* NiAs₂O₆ (space group No. 162): PBE (remark: doubtful) formation energy from the elements -1.06 eV per atom
* CoPt2Ni (space group Cmmm): rVV10 (remark: doubtful: it includes the strain energy of another functional's geometry) formation energy from the elements -0.02 eV per atom
* costibite CoSbS (space group No. 31), gallium atom occupying a cobalt lattice site (GaCo), 1 of 8 replaced: r2SCAN (remark: doubtful: the average over energy may be far from the value at the Fermi level itself, and can even change the other way) DOS within ~0.4 eV of EF 0.195 states/eV per atom
* CsKTeCl6 (space group F-43m): PBEsol CBM effective mass 0.67 m_0
* CuMg₂ (space group No. 70), (010)-oriented surface, film thickness 8.9 Å: EAM (force field) surface energy per unit area 0.65 J m-2
* Nb₂Si₃C₅ (space group No. 44): LDA DOS within ~0.4 eV of EF 0.490 states/eV per atom
* wurtzite ZnS, (101̄0)-oriented surface, film thickness 9.8 Å: PBEsol calculated direct band gap 2.270 eV [lab value: bulk ZnS (2H, P63mc): band gap = 3.91 eV (2 K, gap at Gamma)]
* NbP (space group I41md), Sn substituting for P, 1 in 18: SevenNet-0 (machine-learned potential) substitution energy 2.53 eV
* Nb₂LuYO₈ (space group No. 1): PBE (remark: doubtful) hole effective mass (harmonic mean over directions) 2.323 m_0
* cubic perovskite CaCsF₃ (space group No. 221), neutral calcium on the cesium site (CaCs), 35-atom supercell, referenced to the pure elements: PBE+D3(BJ) (remark: doubtful: it includes the strain energy of another functional's geometry) formation enthalpy 1.98 eV
* MgZnO2 (space group C2/m), Ag substituting for Zn (site 2 of 2), 1 in 9: HSE06@PBE calculated maximum gap around the Fermi energy 1.726 eV, calculated E_LUMO − E_HOMO 1.192 eV, net spin magnetization integrated over the cell 1 μB, largest atomic spin magnetic moment 0.370 μB [lab value: Mg0.5Zn0.5O (alloy): band gap = 4.5 eV (film)]
* ordered Sn₀.₅Ge₀.₅ (space group No. 12), silicon atom occupying a germanium lattice site (SiGe), biaxial ε∥ = +4.5% on (010), 16.7% Si: PBEsol a-axis length 6.405 Å, unit-cell edge length b 5.085 Å, lattice parameter c 6.282 Å, mean dopant-site bond length (CN = 8) 2.910 Å, ΔV_atom/V_atom -1.761 %
* TiMo (space group Cmmm), (010) surface, 13.8 Å film: LDA vacuum work function 4.92 eV
* dhcp Co (space group P63/mmc), (0001) surface, 9.9 Å film: r2SCAN magnetic moment 1.78 μB per atom
* GaAlNP (space group P3m1), neutral N-on-Ga antisite, 36-atom cell: PBE calculated E_LUMO − E_HOMO 0.000 eV
* normal spinel SnMg₂O₄: r2SCANh calculated maximum gap around the Fermi energy 3.500 eV, calculated E_LUMO − E_HOMO 3.500 eV
* Fe2Ni3 (space group R-3m): EAM (force field) mean atomic volume 10.7 Å^3/atom
* hexagonal Na3Sb (space group P63/mmc), (10-10) surface, 9.3 Å film: PBE vacuum work function 3.13 eV
* Ti₂CN (space group No. 59), lead atom occupying a titanium lattice site (PbTi) (next to 2 C and 4 N), x_Pb = 12.5%: r2SCAN DOS within ~0.4 eV of EF 0.350 states/eV per atom
* As₂SSe₂ (space group No. 8): MACE-MPA-0+D3(BJ) (machine-learned potential) formation energy from the elements -0.15 eV per atom
* ε-FeSi-type NiSi, platinum atom occupying a nickel lattice site (PtNi), 1 of 16 replaced: r2SCAN DOS within ~0.4 eV of EF 0.340 states/eV per atom
* B2 RuSi, (110)-oriented surface, film thickness 16.6 Å: PBE vacuum work function 4.94 eV
* Mn₃Cd₂ZnTe₆ (space group No. 149): PBE (remark: not the ground state) magnetic moment 1.17 μB per atom
* theta-Al₂O₃, (001)-oriented surface, film thickness 21.9 Å: PET-MAD-S 1.6 (machine-learned potential) surface energy per unit area 1.72 J m-2 [lab value: Al2O3 (phase not stated): mean surface energy = 0.905 J/m² (face)]